Simulation summary

r2SCAN+rVV10 gives the etch reaction CaF2(s) + CH3OH(g) → CaF(OCH3)(g) + HF(g) of CaF2 bulk (space group Fm-3m) an overall reaction energy per atom removed of 5.28 eV.
DFT-HSE06 predicts that interstitial Cl near the interface of amorphous SiO2 on amorphous InGaZnO4 (0.1 Å into the amorphous InGaZnO4 from interface 2, bonded to 1 O at charge +1, bonded to 1 In + 1 Si at charge -1) (remark: one site in one model; this method missed its lab check; includes rebonding) has a mass-weighted displacement ΔQ between the charge states (+1/-1) of 17.8 amu^½ Å.